Q: What does r2SCAN+rVV10 give for the reaction O-Si(nPr)(OMe)2* + H2O → O-Si(OH)(OMe)2* + C3H8 (co-reactant's ligand exchange; following O-H* + Si(nPr)(OMe)3 → O-Si(nPr)(OMe)2* + MeOH; the grafted Si is bonded to one O of the surface) on OH-terminated α-cristobalite SiO₂(101), 4.9 single SiOH/nm² (1.63 nm² cell)?
A: The TS distance between the H and C atoms that become bonded is 1.33 angstrom, the TS distance between the Si and O atoms that become bonded is 1.89 angstrom, the transition-state interatomic distance of the O–H bond broken in the reaction is 1.28 angstrom, the transition-state interatomic distance of the Si–C bond broken in the reaction is 2.16 angstrom and the lower bound on the TS imaginary frequency is 1085 cm^-1.

Task: estimate the transition-state theory on RPBE//r2SCAN+rVV10 result for the etch step (*Si)(*SiH)2SiH + NH3(g) → (*SiH)2SiH(NH2) + *SiH (NH3 breaking the Si-Si back bond) on Si(110), with one H on each top Si atom (1.25 nm² cell) (remark: r2SCAN+rVV10 missed its lab check on barriers).
Answer: log base 10 of the number of barrier crossings per second per open site from the gas at 25 °C and 1 Torr -20.7, log base 10 of the number of barrier crossings per second per open site from the gas at 250 °C and 1 Torr -10.9 and log base 10 of the number of barrier crossings per second per open site from the gas at 600 °C and 1 Torr -5.5